Computed values

With DFT (r2SCAN), we obtain for La<sub>2</sub>YGe<sub>2</sub> (P4/mbm, tetragonal) a 5d orbital population per La atom (occupied states) of 2.2, a lanthanum 5d band centre (filled states only, Fermi level at zero) of -1.87 eV, a 4f orbital population per La atom (occupied states) of 0.2, a lanthanum 4f band centre (filled states only, Fermi level at zero) of -1.05 eV, a 4d orbital population per Y atom (occupied states) of 1.8 and an yttrium 4d band centre (filled states only, Fermi level at zero) of -1.56 eV. With DFT (r2SCAN), we obtain for Ba<sub>3</sub>Ti<sub>4</sub>Ta<sub>4</sub>O<sub>21</sub> (C2/c, monoclinic) a 5p orbital population per Ba atom (occupied states) of 5.9, a centroid of the occupied Ba 5p PDOS (E<sub>VBM</sub> = 0) of -10.35 eV, a 3d orbital population per Ti atom (occupied states) of 1.9, a centroid of the occupied Ti 3d PDOS (E<sub>VBM</sub> = 0) of -3.15 eV, a 5d orbital population per Ta atom (occupied states) of 2.3 and a centroid of the occupied Ta 5d PDOS (E<sub>VBM</sub> = 0) of -3.71 eV. Calculations on VCo6Ga (P4/mmm) with DFT (r2SCAN) yield a 3d orbital population per V atom (occupied states) of 3.9, a vanadium 3d band centre (filled states only, Fermi level at zero) of -2.90 eV, a 3d orbital population per Co atom (occupied states) of 7.8, a cobalt 3d band centre (filled states only, Fermi level at zero) of -2.78 eV, a 4s orbital population per Ga atom (occupied states) of 1.3 and a gallium 4s band centre (filled states only, Fermi level at zero) of -7.92 eV. With r2SCAN+rVV10, we obtain for Hg<sub>6</sub>As<sub>2</sub>ICl<sub>2</sub> (P-1, triclinic) a 5d orbital population per Hg atom (occupied states) of 9.9, a mercury 5d band centre (filled states only, Fermi level at zero) of -7.28 eV, a 4s orbital population per As atom (occupied states) of 1.9, an arsenic 4s band centre (filled states only, Fermi level at zero) of -11.34 eV, a 4p orbital population per As atom (occupied states) of 3.7 and an arsenic 4p band centre (filled states only, Fermi level at zero) of -3.74 eV. With DFT (r2SCAN), we obtain for La<sub>4</sub>Ag<sub>3</sub>Zn<sub>2</sub> (P-3m1, trigonal) a 5d orbital population per La atom (occupied states) of 2.5, a lanthanum 5d band centre (filled states only, Fermi level at zero) of -1.65 eV, a 4f orbital population per La atom (occupied states) of 0.2, a lanthanum 4f band centre (filled states only, Fermi level at zero) of -1.23 eV, a 4d orbital population per Ag atom (occupied states) of 9.7 and a silver 4d band centre (filled states only, Fermi level at zero) of -4.89 eV. Calculations on Rb2AgIrCl6 (Fm-3m) with r2SCAN+rVV10 yield a 4p orbital population per Rb atom (occupied states) of 6.0, a centroid of the occupied Rb 4p PDOS (E<sub>VBM</sub> = 0) of -9.90 eV, a 4d orbital population per Ag atom (occupied states) of 9.8, a centroid of the occupied Ag 4d PDOS (E<sub>VBM</sub> = 0) of -2.89 eV, a 5d orbital population per Ir atom (occupied states) of 7.4 and a centroid of the occupied Ir 5d PDOS (E<sub>VBM</sub> = 0) of -2.04 eV. Calculations on NaNiIrO<sub>4</sub> (Imma, orthorhombic) with r2SCAN+U yield a 3d orbital population per Ni atom (occupied states) of 8.2, a centroid of the occupied Ni 3d PDOS (E<sub>VBM</sub> = 0) of -3.19 eV, a 5d orbital population per Ir atom (occupied states) of 6.4, a centroid of the occupied Ir 5d PDOS (E<sub>VBM</sub> = 0) of -3.87 eV, a 2p orbital population per O atom (occupied states) of 5.0 and a centroid of the occupied O 2p PDOS (E<sub>VBM</sub> = 0) of -3.71 eV. Calculations on ordered ScPd<sub>2</sub>Ge<sub>0.5</sub>Si<sub>0.5</sub> (Amm2, orthorhombic) with DFT (r2SCAN) yield a 4p orbital population per Ge atom (occupied states) of 3.0, a germanium 4p band centre (filled states only, Fermi level at zero) of -3.87 eV, a 3p orbital population per Si atom (occupied states) of 2.9 and a silicon 3p band centre (filled states only, Fermi level at zero) of -4.02 eV.